{"formula": "K₆O₃F", "sg": "P2₁/m", "xc": "DFT-r2SCAN", "energy of formation [eV per atom]": -1.4}
{"formula": "Y₃Cu₅Al₆", "sg": "Pmmn", "xc": "DFT-r2SCAN", "energy of formation [eV per atom]": -0.4}